DFT results

Formula, Space group, System, Method, Remark, Result
amorphous SiO2 surface with an OH density of 4.1 nm⁻², -, "(diethylamino)trimethylsilane adsorbed, lateral cell area: 1.45 nm²", transition-state theory on rev-vdW-DF2//r2SCAN+rVV10, not checked against measurements; one patch of a glass that a learned potential made; the slab has a lower form, "Arrhenius activation energy for molecular desorption (250 °C) 0.91 eV; lg(k_des/s⁻¹), molecular desorption, T = 150 °C 8.0; lg(k_des/s⁻¹), molecular desorption, T = 250 °C 10.0; lg(k_des/s⁻¹), molecular desorption, T = 350 °C 11.4; lg(k_des/s⁻¹), molecular desorption, T = 450 °C 12.4"
gaseous MoCl2(CO)⁻, -, anion of: carbonyldichloromolybdenum, ωB97M-V//ωB97X-D3(BJ), -, GS spin multiplicity 4
lutetium-doped wurtzite GaN (33.3% of cation sites), -, "(0001) film, -1% biaxial strain, one Ga32Lu16N48 SQS", DFT (r2SCAN), the same calculation in r2SCAN+rVV10 missed its lab check, "high-frequency relative permittivity ε∞ perpendicular to c 5.76; extraordinary component of the high-frequency dielectric tensor, E ∥ c 5.91"
pseudomorphic rhenium on copper (110), -, -, rev-vdW-DF2, the same calculation in r2SCAN+rVV10 missed its lab check on wetting, "wetting energy per atom for monolayer 1 (relative to unstrained bulk metal, negative if wetting is favorable) 2.17 eV; ΔEf (ML 2) per atom vs. unstrained bulk metal -0.24 eV; ΔEf (ML 3) per atom vs. unstrained bulk metal 0.71 eV; energy per unit area to cover the bare substrate with one monolayer taken from the bulk metal 3.78 J/m2; average energy per atom to desorb the whole first monolayer as free atoms 5.91 eV; energy per film atom to move the first monolayer from on top of the substrate to just below its top layer -0.91 eV"
"W (110), bare", -, "reaction [C2H5O]* + Hf(OtBu)4 → OtBu* + [C2H5O]Hf(OtBu)3 (Hf(OtBu)4 = tetrakis(tert-butoxo)hafnium) at a full inhibitor layer of ethanol (bound by EtOH → C2H5O* + ½ H2; 6.7 per nm²), less one molecule per cell,, in-plane cell area 1.48 nm², pressure of the gas 10 Pa", transition-state theory on optB88-vdW//r2SCAN+rVV10, "not checked against measurements; from a constrained structure, not a true saddle; the final products' energy is unknown; the reference layer relaxed to a lower form; with estimated vibrations", "log₁₀ of the net reaction rate per surface site (s⁻¹) at 150 °C, side reactions ignored -49.0; log₁₀ of the net reaction rate per surface site (s⁻¹) at 250 °C, side reactions ignored -41.0; log₁₀ of the net reaction rate per surface site (s⁻¹) at 350 °C, side reactions ignored -35.6"
the reaction CHCHCH* → CHCHC* + H* on Ni-terminated δ-Ni2Si(100) (axes b < a < c), -, -, rev-vdW-DF2, not checked against measurements, reaction energy at infinite separation of the adsorbed species 0.21 eV
am-Ga2O3, -, "Ga atom (bonded to 5 O; 3.58 Å from the defect) at an O vacancy holding one H (charge +1; as H on metal; the missing O was bonded to 3 Ga; nearest metals Ga at 1.7 Å, Ga at 2.5 Å, Ga at 2.6 Å, Ga at 3.6 Å and Ga at 3.6 Å)", DFT (r2SCAN), "not checked against measurements; a learned potential made the glass; includes a lasting rearrangement of the glass; without the cell's charged background, about 0.2 eV higher per unit of positive charge; with the core hole its sign may differ", "Ga 1s binding energy shift in the initial-state approximation, relative to the Ga mean in the pristine film 0.01 eV; initial-state ΔBE(Ga 1s) vs. the same atom without the defect 0.13 eV"
aqueous cleavage of the Si-O bond of Si(OH)3-OCH3 (a cluster model of deposited SiO2) by HF, -, "with 3 extra explicit water molecules and 1 M etchant, via an associative route", DLPNO-CCSD(T)/CBS//B3LYP-D4 plus ωB97M-V/SMD solvation, this method missed its lab check, activation free energy at 25 °C (largest rise from the reactants or any earlier minimum) 72.1 kJ/mol; per-bond log10 TST rate (rate in s⁻¹) for 1 M etchant at T = 25 °C 0.2
OH adsorbed on bare Pt(111), -, "coverage 0.94 per nm², intact", vdW-DF2, the same calculation in r2SCAN+rVV10 missed its lab check, binding energy to the surface (negative if bound) -2.14 eV
α-Al2O3, R-3c, "Al_i, charge -2, spin 1/2, about C3 symmetry, nucleus: O with 3 Al at 1.75 to 1.80 Å, 2.96 Å from the atom with the most spin, mean of 3 alike", r2SCAN on HSE06 geometries, "the state is in doubt; the sign means little, as η is near 1", e²qQ/h for ¹⁷O -3.37 MHz
vacant Te site in free-standing monolayer 2H-WTe2, -, -, r2SCAN+rVV10, such values missed their lab check, "ε(2+/0) − Ev -0.51 eV; Ec − ε(2+/0) 1.68 eV; Fermi-level position of the +2/0 charge-state transition, with the vacuum level as zero -5.38 eV; ε(0/1−) − Ev 1.16 eV; Ec − ε(0/1−) 0.02 eV; Fermi-level position of the 0/-1 charge-state transition, with the vacuum level as zero -3.72 eV"
4H-SiC, -, "F_C-Ga_Si, 4H polytype, charge 0, Cs symmetry, atom: the defect's F, with 1 Si and 1 Ga as neighbours", DFT (r2SCAN), -, Einstein wavenumber ν̃_E in the stiffest direction with the remaining atoms held fixed 588 cm^-1; single-atom vibrational frequency along the axis of intermediate stiffness with all other atoms frozen 284 cm^-1; Einstein wavenumber along the softest principal axis (all other atoms fixed) 221 cm^-1
Si(001)-(2×1):H, -, "reaction GaCH3(g) + H* → GaH(CH3)* (insertion in a surface bond) at a surface Si atom, periodic cell with a 2.36 nm² cross section", transition-state theory on rev-vdW-DF2//r2SCAN+rVV10, not checked against measurements, "log10(r/s⁻¹) per free site from the gas at 1 Torr and 400 °C 0.2; log10(r/s⁻¹) per free site from the gas at 1 Torr and 600 °C 0.8; log10(r/s⁻¹) per free site from the gas at 1 Torr and 800 °C 1.1; log10(r/s⁻¹) per free site from the gas at 1 Torr and 1000 °C 1.4; log10 k for the surface reaction of the adsorbed reactant (k in s⁻¹, 400 °C) 5.9; log10 k for the surface reaction of the adsorbed reactant (k in s⁻¹, 600 °C) 7.2"
bimolecular gas-phase insertion step SiF2 + MoO2F2 → MoO2(SiF3)F, -, -, ωB97X-D3(BJ), "a species has a lower, rearranged form", Hirshfeld charge at the Mo center of the product 0.91 e; Hirshfeld charge at the Si center of the product 0.45 e
interstitial H near the interface of amorphous HfO2 on amorphous SiO2, -, "4.0 Å into the amorphous SiO2 from interface 2, bonded to 1 O at charge +1, bonded to 1 Si at charge -1", DFT (r2SCAN), one site in one model; a metastable level in HSE06; its depth differs with its charge; the same calculation in HSE06 missed its lab check, "Et − Ev (+1/0), a-HfO2 3.85 eV"
bare Cu(111) facet, -, "reaction MoO2Cl* → MoO2* + Cl* (further dissociation; following MoO2Cl2 → MoO2Cl* + Cl*; the grafted Mo is bonded to three Cu of the surface), 0.88 nm² slab cell", r2SCAN+rVV10, not checked against measurements, energy of the products relative to the reactants 0.78 eV